Mn substituting for Al at the Σ5 (310)[001] symmetric tilt grain boundary in IrAl with the CsCl structure (substituting for Al 1.3 Å from the boundary plane, one solute atom per 0.85 nm²) was studied in r2SCAN (remark: not checked against measurements), where its energy of the segregated solute minus that of the solute on a substitutional site in bulk IrAl equals 0.06 eV.